Crystal & Functional & Remark & Maximum possible log10 k∞ at 200 °C, k∞ in s⁻¹ & Maximum possible log10 k∞ at 300 °C, k∞ in s⁻¹ & Maximum possible log10 k∞ at 400 °C, k∞ in s⁻¹ \\
\hline
gas-phase reaction CF2Cl2 → CFCl2 + F & a collision-limit estimate on PBE0-D3(BJ) & not checked against measurements & -32.7 & -23.9 & -17.6 \\